DFT results

* bare AlSb(110) surface, neutral C atom on Sb's site, 1.61 nm² cell: RPBE//r2SCAN+rVV10 (remark: r2SCAN+rVV10 missed its lab check) E_seg (layer 6 → top layer), negative if favorable 0.26 eV, segregation energy from the sixth atomic layer to the second atomic layer, negative if favourable -0.31 eV, E_seg (layer 6 → layer 3), negative if favorable 0.12 eV, segregation energy from the sixth to the fourth atomic layer, negative if favourable -0.06 eV
* clean InP(110), neutral Al atom on In's site, 1.47 nm² cell: rev-vdW-DF2//r2SCAN+rVV10 (remark: r2SCAN+rVV10 missed its lab check) E_seg (layer 6 → top layer), negative if favorable 0.33 eV, segregation energy from the sixth atomic layer to the second atomic layer, negative if favourable 0.00 eV, E_seg (layer 6 → layer 3), negative if favorable -0.01 eV, segregation energy from the sixth to the fourth atomic layer, negative if favourable -0.01 eV
* bare InAs(110) surface, neutral Bi atom on As's site, 1.57 nm² cell: RPBE//r2SCAN+rVV10 (remark: r2SCAN+rVV10 missed its lab check) E_seg (layer 6 → top layer), negative if favorable -0.71 eV, segregation energy from the sixth atomic layer to the second atomic layer, negative if favourable -0.10 eV, E_seg (layer 6 → layer 3), negative if favorable -0.13 eV, segregation energy from the sixth to the fourth atomic layer, negative if favourable -0.01 eV
* bare InP(110) surface, neutral Mg atom on In's site, 1.47 nm² cell: RPBE//r2SCAN+rVV10 (remark: r2SCAN+rVV10 missed its lab check) E_seg (layer 6 → top layer), negative if favorable 0.15 eV, segregation energy from the sixth atomic layer to the second atomic layer, negative if favourable 0.06 eV, E_seg (layer 6 → layer 3), negative if favorable 0.02 eV, segregation energy from the sixth to the fourth atomic layer, negative if favourable 0.00 eV
* bare GaSb(110) surface, neutral Sn atom on Ga's site, 1.58 nm² cell: rev-vdW-DF2//r2SCAN+rVV10 (remark: r2SCAN+rVV10 missed its lab check) E_seg (layer 6 → top layer), negative if favorable -0.65 eV, segregation energy from the sixth atomic layer to the second atomic layer, negative if favourable -0.16 eV, E_seg (layer 6 → layer 3), negative if favorable -0.08 eV, segregation energy from the sixth to the fourth atomic layer, negative if favourable 0.03 eV
* bare InSb(110) surface, neutral Al atom on In's site, 1.80 nm² cell: RPBE//r2SCAN+rVV10 (remark: r2SCAN+rVV10 missed its lab check) E_seg (layer 6 → top layer), negative if favorable 0.30 eV, segregation energy from the sixth atomic layer to the second atomic layer, negative if favourable 0.02 eV, E_seg (layer 6 → layer 3), negative if favorable -0.02 eV, segregation energy from the sixth to the fourth atomic layer, negative if favourable 0.01 eV
* bare AlSb(110) surface, neutral As atom on Sb's site, 1.61 nm² cell: RPBE//r2SCAN+rVV10 (remark: r2SCAN+rVV10 missed its lab check) E_seg (layer 6 → top layer), negative if favorable 0.13 eV, segregation energy from the sixth atomic layer to the second atomic layer, negative if favourable -0.03 eV, E_seg (layer 6 → layer 3), negative if favorable 0.06 eV, segregation energy from the sixth to the fourth atomic layer, negative if favourable -0.01 eV